{"compound": "La3Ni", "space_group": "Pnma", "system": "neutral Ni vacancy, Ni-rich", "method": "r2SCAN", "formation energy before geometry optimization [eV]": 1.01, "ΔM_net [Bohr magnetons]": 0.8}
{"compound": "La3YO6", "space_group": "R-3", "system": "Cl_{O} defect, 18f site, fractional coordinates 0.03, 0.21, 0.41", "method": "r2SCAN with HSE06 band edges", "ZPL (h⁺ capture at q = 0) [eV]": 4.77, "relaxation energy for hole capture in charge state 0 [eV]": 0.99, "mean phonon energy of the q → q + 1 hole-capture transition with q = 0 [meV]": 44, "lower-bound Huang-Rhys factor for capture of a hole by the defect with charge 0": 22.7, "classical energy barrier for hole capture by multiphonon emission at charge 0 [eV]": 3.60, "E_em (radiative h⁺ capture, initial charge 0) [eV]": 3.78}
{"compound": "FeSi-type RuSi", "space_group": "P213", "system": "(111) surface, ending in Si over 3 Ru, from the bulk band edges", "method": "r2SCAN", "ionization potential (IP) [eV]": 5.08}
{"compound": "NaCl-type strontium monoxide", "system": "Sr_{i} defect, defect formation energy minimized over growth conditions", "method": "r2SCAN with HSE06 band edges", "remark": "further charges may be stable", "defect formation enthalpy with the Fermi energy at midgap [eV]": 3.69}